* hydrogenated amorphous silicon (a-Si:H) containing 10% hydrogen (H₁₂Si₁₀₈ supercell), reaction Si-H + NH3 → Si-NH2 + H2 of one molecule with one Si-H bond, one 1.5 Å Si–H bond picked for a low transition state, attacked Si bonded to H at 1.50 Å and Si at 2.35, 2.36 and 2.38 Å, leaving H bonded to 1 Si: transition-state theory on r2SCAN+rVV10 (remark: not checked against measurements; a learned potential made the glass; other bonds change too; some cells of the glass have a lower form; may be several orders of magnitude too high; the highest of 2 saddles; rough, as the saddle's unstable mode wasn't resolved; no tunnelling or back reaction) log10 of the reaction rate per bond in s⁻¹ at 25 °C, in equilibrium with the gas at 1 bar -20.6
* HfSiO₄ glass, reaction Si-O + NH3 → Si-NH2 + H-O of one molecule with one Si-O bond, a single typical 1.62 Å bond between the attacked Si (bound to 4 O) and the leaving O (bound to 2 Si, bond angle 138°): transition-state theory on r2SCAN+rVV10 (remark: not checked against measurements; a learned potential made the glass; other bonds change too; the search is unsure in glasses with a metal; no tunnelling or back reaction) log10 of the reaction rate per bond in s⁻¹ at 400 °C, in equilibrium with the gas at 1 bar -11.5, log10 of the reaction rate per bond in s⁻¹ at 900 °C, in equilibrium with the gas at 1 bar -4.3